Computed values

r2SCAN on HSE06 geometries predicts that As on N's site next to Fe on Ga's site in wurtzite GaN (P63mc) (charge 0, spin 5/2, about C3v symmetry, nucleus: Ga with 4 N at 1.94 to 1.97 Å, 4.71 Å from the atom with the most spin) has a ⁶⁹Ga nuclear quadrupole coupling eQV_zz/h of 5.49 MHz and a net spin within the atom's Voronoi cell of 0.005 electrons.
DFT-HSE06 gives the complex formed by silicon at the gallium position and titanium at the gallium position in monoclinic gallium oxide (charge +1, spin 1/2, on the Ga site with 4 O at a mean 1.84 Å and the Ga site with 6 O at a mean 2.00 Å, about Cs symmetry, nucleus: Ga with 6 O at 1.93 to 2.08 Å, 3.07 Å from the atom with the most spin, mean of 2 alike) a ⁶⁹Ga nuclear quadrupole coupling eQV_zz/h of -7.67 MHz, an EFG asymmetry parameter η of 0.86, a net spin within the atom's Voronoi cell of 0.007 electrons, a s contribution to the site's PAW-sphere spin magnetisation of 0.006 electrons, a p contribution to the site's PAW-sphere spin magnetisation of 0.002 electrons and a d-orbital spin population in the atom's PAW sphere of 0.001 electrons.